First-principles data

(100) silicon with a 2×1 dimer reconstruction and every dimer atom singly F-terminated, etch step (*Si)2SiF2 + Br2(g) → (*Si)SiBrF2 + *SiBr (Br2 breaking the Si-Si back bond; once the site has reacted with 1 F2), cell area 1.18 nm² by transition-state theory on RPBE//r²SCAN+rVV10 (remark: r2SCAN+rVV10 missed its lab check on barriers; a lower path may exist) → log10 of the rate of crossing the barrier in s⁻¹ (from the gas at 1 Torr, per free site, 25 °C) -15.8, log10 of the rate of crossing the barrier in s⁻¹ (from the gas at 1 Torr, per free site, 250 °C) -8.2, log10 of the rate of crossing the barrier in s⁻¹ (from the gas at 1 Torr, per free site, 600 °C) -4.0
SnO₂ with an amorphous structure, reaction Sn-O + NH3 → Sn-NH2 + H-O of one molecule with one Sn-O bond, for one 2.12 Å bond chosen as representative, with 6 O around the Sn under attack and 4 Sn around the leaving O, at 95°, 100° and 117° to the bond by transition-state theory on r²SCAN+rVV10 (remark: not checked against measurements; a learned potential made the glass; other bonds change too; may be several orders of magnitude too high; the search is unsure in glasses with a metal; no tunnelling or back reaction) → log10 of the rate per bond in s⁻¹ (in equilibrium with the gas at 1 bar, 25 °C) -40.7
monoclinic ZrO₂ (space group P2₁/c), Mn substituting for Zr (MnZr), charge -2, spin 5/2, about C1 symmetry, nucleus: O with 3 Zr at 2.11 to 2.20 Å and 1 Mn at 2.23 Å, 2.23 Å from the atom with the most spin, mean of 2 alike by r²SCAN on HSE06 geometries → quadrupole coupling eQVzz/h of ¹⁷O -0.71 MHz, net spin on the atom (in its Voronoi cell) 0.037 electrons
amorphous indium gallium zinc oxide with an atomic ratio of In:Ga:Zn = 1:3:6, O atom (neighbours Ga at 1.84 Å (which has 4 O), Zn at 1.87 Å (4 O), Ga at 1.95 Å (3 O); 3.39 Å from the defect) at an O vacancy holding one H (charge -1; as H on metal; the missing O was bonded to 1 Ga and 3 Zn; nearest metals Zn at 1.9 Å, Zn at 2.0 Å, Ga at 2.1 Å, Zn at 2.7 Å and Ga at 2.8 Å) by LAK on r²SCAN geometries (remark: such values missed their lab check; a learned potential made the glass; metals trap two of the electrons, and in HSE06 such forms are almost never as stable as charge +1) → quadrupole coupling C_Q of ¹⁷O 4.52 MHz, field-gradient asymmetry η 0.41